Computed values

Ag2Cu2TeO6 (#12); HSEsol (remark: not the ground state); largest atomic spin magnetic moment 0.744 μB
Li2BaGeO4 (I-42m); DFT-HSE06; effective mass of electrons 0.46 m0